Simulation summary

| compound | symmetry | system | theory | atomic volume [Å3/atom] |
|---|---|---|---|---|
| SrLa$_{2}$SnO$_{6}$ | P2$_{1}$/c | 6 GPa | SevenNet-0 (machine-learned potential) | 15 |